DFT results

formula & case & functional & remark & shortest bond from adsorbate O to surface Zr [Å] \\
\hline
acetic acid (CH3COOH) on pristine ZrN(100) & coverage 0.73 × 10¹⁴ cm⁻², molecular state & rev-vdW-DF2 & at best metastable, as a reacted form is lower in r2SCAN+rVV10 & 2.08 \\